## ordered Mg0.5Zn0.5Se in P3m1, trigonal, -0.8% biaxial strain in the (0001) plane
PBEsol results
length of lattice vector a: 4.048 Å
cell length c: 6.748 Å
D_calc: 4.293 g/cm^3
average nearest-neighbour interatomic distance: 2.465 Å
shortest center-to-vertex distance in the Mg coordination polyhedron: 2.519 Å
longest Mg bond length in the first coordination shell: 2.579 Å